Calculated properties

[r²SCAN+rVV10] Pu3TeBr7 (space group P3m1): layer exfoliation energy = 9.8 meV Å⁻², E_exfoliation = 57 meV/atom, E_exf (lower-energy stacking) = 10.4 meV Å⁻²
[r²SCAN+rVV10] Bi3SbSe6 (space group P21/m), neutral Se vacancy, site 2e at 0.23 0.25 0.26, Se-rich: unrelaxed defect formation energy = 1.98 eV, change in total magnetization = 0.0 μB
[r²SCAN with HSE06 band edges] monoclinic scandium oxide, fluorine-for-oxygen substitution, site 4i at 0.03 0 0.66, in the growth that favours it most (remark: further charges may be stable): formation energy (EF = Eg/2) = -1.54 eV
[RPA+ on r²SCAN's orbitals] 3C-silicon carbide, interstitial argon (Ar(i)) diffusion, q=0 (remark: this method missed its lab check): activation energy for 3D migration = 1.62 eV
[r²SCAN+rVV10] C34H18O20Sr5 (space group P-1), neutral carbon vacancy, site 2i at 0.26 0.48 0.58, C-rich: energy of formation = 0.57 eV
[r²SCAN] HfGeS (space group P4/nmm), (001) slab, terminated by S over Hf: specific surface energy = 0.51 J/m²
[r²SCAN] Ti3AlC4 (space group Pm-3m), dilute solid solution of phosphorus (remark: it replaces C): dissolution energy at saturation = 0.99 eV, volume change = 10.1 Å³ per solute atom
[r²SCAN] bixbyite indium oxide (space group Ia-3), defect pair of interstitial oxygen and a hafnium-for-indium substitution: metastable (1+/0) donor level above the valence band = 1.39 eV, metastable (0/1−) acceptor level above the valence band = 1.11 eV